Simulation summary

* CaCu11Si in P-1, triclinic, neutral vacant copper site (next to 1 Ca, 12 Cu and 1 Si), 26-atom cell: DFT-PBEsol density of states within about 0.4 eV of the Fermi energy 0.332 states/eV per atom
* Ca3Ag2Al9 in C2/m, monoclinic, substitutional mercury impurity at the aluminum site (8-fold site), 1 in 18: HISS density of states within about 0.4 eV of the Fermi energy 0.195 states/eV per atom
* ZrPt5As in P4/mmm, neutral Pt interstitial, 28-atom cell: M11-L density of states within about 0.4 eV of the Fermi energy 0.336 states/eV per atom
* V3Al in Pm-3n, cubic, substitutional silver impurity at the aluminum site, 25% Ag: DFT-r2SCAN density of states within about 0.4 eV of the Fermi energy 1.207 states/eV per atom, total spin moment per cell 0.000 μ_B, maximum spin magnetic moment on a single atom 0.000 μ_B